r2SCAN-D4//ωB97X-D3(BJ) run on reaction GeF4(NH3)(g) + e⁻ → GeF3(NH3)⁻(g, weakly bound fragment complex) + F(g) (remark: not checked against measurements) finished: thermodynamic energy threshold E_thr at 0 K = 1.99 eV
r2SCAN+rVV10 run on amorphous HfO2 with 6.7 OH/nm², reaction O-H* + Hf(NMe2)4 → O-Hf(NMe2)3* + HNMe2 (Hf(NMe2)4 = tetrakis(dimethylamido)hafnium) at a full inhibitor layer of pivalic acid (bound by tBuCOOH + OH* → C5H9O2* + H2O; 3.3 per nm²), A = 1.19 nm² per cell (remark: a surface atom is drawn up, over an unknown barrier; an unconfirmed saddle; one patch of a glass that a learned potential made) finished: Bader net atomic charge of the reacting O at the saddle point = -1.33 e, Bader net atomic charge of the reacting H at the saddle point = 0.58 e, Bader net atomic charge of the reacting Hf at the saddle point = 2.47 e, Bader net atomic charge of the reacting N at the saddle point = -1.25 e
rev-vdW-DF2 run on Ge(100)-(2×1) surface made up of H–Ge–Ge–OH dimers with all OH groups on one side of the row, band of the symmetric Mo-O stretch of O bonded to Mo (one mode per cell) at the reacting site after the step O-H* + MoO2Cl2 → O-MoO2Cl* + HCl, in-plane cell area of 1.3 nm² (remark: not checked against measurements; the product may have lower forms) finished: integrated IR absorption intensity per cell, polarised along the surface normal = 1.0 km/mol
RPBE//rev-vdW-DF2 run on surface reaction cyclo[C(CH2CH2)CHCHCHCH](ads) → cyclo[C(CHCH2)CHCHCHCH](ads) + H(ads) on Mo(110) finished: barrier height from the adsorbed reactant to the transition state = 0.25 eV